First-principles data

compound & system & functional & remark & Fermi-referenced Ir 4f7/2 XPS binding energy calibrated to a single measured peak [eV] & Ir 4f7/2 binding energy shift relative to the substrate peak [eV] \\
\hline
adsorbate-free Ir(111) & surface Ir atom (bonded to H and 9 Ir, and to Al of the adsorbate; 0.1 Å above the adsorbate-free surface's top heavy atom; one of 3 alike) beside reacted AlH3(NMe3) (split into C3H9AlN (on Ir) and 3 × H (on Ir)), coverage = 0.98/nm2 & PBEsol ΔSCF on r2SCAN+rVV10 geometries & its lab check passed, but had no case like this; other products may be lower & 60.68 & -0.13 \\